DFT results

| Compound | Symmetry | Method | Result |
|---|---|---|---|
| CuMo3O10·H2O | Pnma | r²SCAN+U | minimum O–H interatomic distance 0.97 Å; minimum Mo–O interatomic distance 1.70 Å; minimum Cu–O interatomic distance 1.93 Å |
| AgAu5Zn2 | Immm | DFT (r2SCAN) | minimum Au–Zn interatomic distance 2.55 Å; closest Ag–Ag contact distance 2.98 Å |